Simulation summary

Formula	System	Functional	Remark	Result
amorphous indium-gallium oxide (2:1 In:Ga)	O atom (bonded to 2 In and 2 Ga; 3.85 Å from the defect) at interstitial H (charge -1; as H on metal; nearest metals In at 1.8 Å, In at 2.0 Å, In at 3.0 Å, In at 3.4 Å and Ga at 3.5 Å)	LAK on r2SCAN geometries	such values missed their lab check; a learned potential made the glass; usually not the lowest form at this charge; includes a lasting rearrangement of the glass	C_Q(¹⁷O) -2.01 MHz
amorphous gallium-zinc oxide (1:5 Ga:Zn)	O atom (bonded to 1 Ga and 3 Zn; 2.58 Å from the defect) at an O vacancy holding two H (charge +2; as one H on metal and a hydroxyl; the missing O was bonded to 1 Ga and 3 Zn; nearest metals Ga at 1.8 Å, Zn at 1.9 Å, Zn at 2.5 Å, Ga at 3.2 Å and Zn at 3.2 Å)	HSE06 on r2SCAN geometries	such values missed their lab check; a learned potential made the glass	C_Q(¹⁷O) 3.49 MHz
amorphous Ga-Zn oxide (Ga:Zn = 5:1)	O atom (bonded to 3 Ga; 2.82 Å from the defect) at an O vacancy holding one H (charge -1; as H on metal; the missing O was bonded to 3 Ga; nearest metals Ga at 1.6 Å, Ga at 1.7 Å, Ga at 2.1 Å, Ga at 3.2 Å and Ga at 3.6 Å)	LAK on r2SCAN geometries	such values missed their lab check; a learned potential made the glass; metals trap two of the electrons	C_Q(¹⁷O) 5.79 MHz
non-crystalline In–Ga–Zn oxide with [In]:[Ga]:[Zn] = 1:4:1	O atom (bonded to 1 In, 1 Ga and 1 Zn at 1.82 to 2.12 Å), pristine, quenched model 5	r²SCAN	such values missed their lab check; a learned potential made the glass	C_Q(¹⁷O) 5.32 MHz; ηQ 0.35
amorphous In-Ga-Zn oxide (In:Ga:Zn = 1:2:1)	O atom (bonded to 3 In; 3.56 Å from the defect) at an O vacancy (charge +2; the missing O was bonded to 1 In, 1 Ga and 2 Zn; nearest metals Ga at 2.5 Å, In at 2.6 Å, Zn at 2.6 Å, Zn at 3.4 Å and Ga at 3.5 Å)	LAK on r2SCAN geometries	such values missed their lab check; a learned potential made the glass	C_Q(¹⁷O) 3.42 MHz
non-crystalline In–Ga–Zn oxide with [In]:[Ga]:[Zn] = 2:3:1	O atom (bonded to 2 In and 1 Ga at 1.83 to 2.10 Å), pristine, quenched model 4	HSE06 on r2SCAN geometries	such values missed their lab check; a learned potential made the glass	C_Q(¹⁷O) 5.91 MHz
non-crystalline In–Ga–Zn oxide with [In]:[Ga]:[Zn] = 3:1:1	O atom (bonded to 3 In and 1 Ga; 2.59 Å from the defect) at an O vacancy with one H 2.8 Å away (charge -1; as H on metal; the missing O was bonded to 3 In and 1 Ga; the metals nearest to the vacant site are Ga at 1.4 Å, In at 2.0 Å, In at 2.5 Å, In at 3.6 Å and Ga at 3.9 Å)	r²SCAN	such values missed their lab check; a learned potential made the glass; metals trap two of the electrons, and in HSE06 such forms are almost never as stable as charge +1	C_Q(¹⁷O) 2.80 MHz; ηQ 0.37
amorphous indium-gallium oxide (1:5 In:Ga)	O atom (bonded to 3 Ga; 2.71 Å from the defect) at interstitial H (charge +1; as a hydroxyl; nearest metals Ga at 2.3 Å, Ga at 2.5 Å, Ga at 2.6 Å, Ga at 3.0 Å and Ga at 3.2 Å)	LAK on r2SCAN geometries	such values missed their lab check; a learned potential made the glass	C_Q(¹⁷O) 5.53 MHz
amorphous gallium-zinc oxide (1:2 Ga:Zn)	O atom (bonded to 2 Ga and 1 Zn; 3.38 Å from the defect) at an O vacancy (charge +2; the missing O was bonded to 1 Ga and 3 Zn; nearest metals Zn at 2.3 Å, Zn at 2.8 Å, Zn at 3.3 Å, Zn at 3.3 Å and Zn at 3.6 Å)	LAK on r2SCAN geometries	such values missed their lab check; a learned potential made the glass; includes a lasting rearrangement of the glass	C_Q(¹⁷O) 4.54 MHz
non-crystalline In–Ga–Zn oxide with [In]:[Ga]:[Zn] = 1:3:6	O atom (bonded to 3 Zn; 3.09 Å from the defect) at an O vacancy holding one H (charge +1; as H on metal; the missing O was bonded to 1 Ga and 3 Zn; nearest metals Zn at 1.8 Å, Zn at 1.8 Å, Zn at 2.7 Å, Zn at 2.9 Å and Ga at 2.9 Å)	LAK on r2SCAN geometries	such values missed their lab check; a learned potential made the glass; includes a lasting rearrangement of the glass	C_Q(¹⁷O) 5.14 MHz
non-crystalline In–Ga–Zn oxide with [In]:[Ga]:[Zn] = 3:2:1	O atom (bonded to 2 In and 2 Ga at 1.84 to 2.39 Å), pristine, quenched model 5	HSE06 on r2SCAN geometries	such values missed their lab check; a learned potential made the glass	C_Q(¹⁷O) 3.71 MHz
amorphous In-Ga oxide (In:Ga = 1:2)	O atom (bonded to 1 In and 2 Ga; 2.92 Å from the defect) at interstitial H (charge -1; as a hydroxyl; nearest metals Ga at 2.4 Å, Ga at 2.6 Å, In at 2.6 Å, Ga at 2.7 Å and In at 3.0 Å)	r²SCAN	such values missed their lab check; a learned potential made the glass; metals trap two of the electrons, and in HSE06 such forms are almost never as stable as charge +1	C_Q(¹⁷O) 4.81 MHz; ηQ 0.46
amorphous In-Ga-Zn oxide (In:Ga:Zn = 2:1:3)	O atom (bonded to 1 In and 3 Zn; 2.91 Å from the defect) at an O vacancy holding two H (charge 0; as two H on metals; the missing O was bonded to 4 In; nearest metals In at 2.2 Å, In at 2.3 Å, In at 2.4 Å, In at 2.8 Å and Zn at 3.0 Å)	LAK on r2SCAN geometries	such values missed their lab check; a learned potential made the glass	C_Q(¹⁷O) -1.93 MHz
amorphous indium-zinc oxide (5:1 In:Zn)	O atom (bonded to 3 In and 1 Zn; 3.51 Å from the defect) at interstitial H (charge -1; as H on metal; nearest metals In at 1.9 Å, In at 2.0 Å, Zn at 2.7 Å, In at 2.9 Å and In at 3.5 Å)	LAK on r2SCAN geometries	such values missed their lab check; a learned potential made the glass; usually not the lowest form at this charge; includes a lasting rearrangement of the glass	C_Q(¹⁷O) -2.44 MHz
amorphous gallium-zinc oxide (2:1 Ga:Zn)	O atom (bonded to 3 Ga; 3.58 Å from the defect) at interstitial H (charge +1; as a hydroxyl; nearest metals Ga at 2.4 Å, Zn at 2.5 Å, Zn at 2.6 Å, Ga at 2.8 Å and Ga at 3.1 Å)	HSE06 on r2SCAN geometries	such values missed their lab check; a learned potential made the glass	C_Q(¹⁷O) 5.41 MHz
amorphous In-Zn oxide (In:Zn = 2:1)	O atom (bonded to 2 In and 2 Zn; 3.13 Å from the defect) at an O vacancy holding one H (charge +1; as H on metal; the missing O was bonded to 3 In; nearest metals In at 1.7 Å, In at 2.0 Å, In at 3.3 Å, Zn at 3.5 Å and In at 3.6 Å)	LAK on r2SCAN geometries	such values missed their lab check; a learned potential made the glass; includes a lasting rearrangement of the glass	C_Q(¹⁷O) -2.25 MHz